Simulation summary

HSE06 on r²SCAN geometries (VASP) run on gallium monophosphide (GaP) (space group F4̄3m), Sb_Ga at the (111) intrinsic stacking fault, charge state 0, relative to its bulk site (remark: not checked against measurements) finished: E_site at d = 0.4 Å from the fault center (cation-face side, hexagonal layer) = -0.264 eV, E_site (hexagonal stacking, 2.8 Å from the fault midplane toward the anion face) = -0.041 eV
PBEsol on rescaled r²SCAN geometries (VASP) run on scandium trialuminide (Al₃Sc) (space group Pm3̄m), Ni solute atom at an Sc lattice site, coherent TB on (111),, twinned by reflection, its bulk site taken as zero (remark: not checked against measurements; the reference site may not be converged; a lower structure may be missing) finished: relative energy of the site adjacent to 12 aluminum atoms at a distance of 0.0 Å from the middle of the fault = -0.120 eV, relative energy of the site adjacent to 12 aluminum atoms at a distance of 2.3 Å from the middle of the fault = -0.222 eV
HSE06 on r²SCAN geometries (VASP) run on elemental silicon (Si) (space group Fd3̄m), Ga_Si at the (111) intrinsic stacking fault, charge 0, carrier retained (heavily doped case), bulk site taken as zero (remark: not checked against measurements; the cell has little or no gap; may be wrong, to judge by measurements) finished: E_seg (hexagonal stacking, 0.4 Å from the fault midplane) = -0.132 eV, E_seg (hexagonal stacking, 2.8 Å from the fault midplane) = -0.102 eV
RPBE on rescaled PBEsol geometries run on Ru (space group P63/mmc), solute Sn on the (0001) surface, unreconstructed, with the B step (close-packed, with a triangular microfacet), on the vicinal (01-19) surface with terraces 10.5 Å wide on average, between A and B steps in turn, one Sn per 8.1 Å of step, relative to Sn in place of a top-layer Ru atom in the terrace's middle (remark: not checked against measurements) finished: site energy for substitution of a step-edge Ru atom = -0.33 eV, site energy of the solute embedded in the lower terrace in place of a top-layer ruthenium atom at the step foot = 1.45 eV, relative energy of the step-bound adatom configuration (additional Ru atom taken at the bulk energy per atom) = 0.00 eV, E_site (solute adatom on the terrace, μ_Ru = E_bulk per atom) = 0.59 eV